Computed values

Compound	Space group	Functional	Result
Sc$_3$HfPt$_2$	Pmc2$_1$, no. 26	r2SCAN meta-GGA	calculated band gap with spin-orbit coupling 0.00 eV
MnGa$_2$Al$_6$	P$\bar{6}$2m, no. 189	r2SCAN meta-GGA	field gradient Vzz (Mn) 0.60 ×10²¹ V/m²; field gradient's asymmetry (Mn) 0.00; quadrupole coupling size (Mn) 4.83 MHz; highest NQR line (Mn) 1.45 MHz; field gradient Vzz (Ga) 6.16 ×10²¹ V/m²; field gradient's asymmetry (Ga) 0.00
CrCoAl5	P4/mmm	r2SCAN meta-GGA	nearest neighbours (Co–Al) 2.41 Å; nearest neighbours (Al–Al) 2.60 Å; nearest neighbours (Cr–Al) 2.75 Å
Y$_2$Ni$_6$B	R$\bar{3}$m, no. 166	r2SCAN meta-GGA	interband ε2 (3 eV) 14; interband ε2 (5 eV) 5.7
RbNaNpCl$_5$	C2/c, no. 15	r²SCAN+U	volume 34 Å³ per atom
Sc$_3$As$_2$S	Immm, no. 71	r2SCAN meta-GGA	shear modulus 66.5 GPa; Young's modulus 162 GPa; Poisson ratio 0.22; density 4.47 g/cm³; hydrostatic bulk modulus 95.4 GPa; universal anisotropy index 0.35
BaMgZn$_2$Al$_2$	P$\bar{3}$m1, no. 164	r2SCAN meta-GGA	resistivity times mean free path along worst axis 20.6 ×10⁻¹⁶ Ω m²
Sr2CuSi3	Fmmm	r2SCAN meta-GGA	permittivity at 633 nm (ε1) 9.0; permittivity at 633 nm (ε2) 12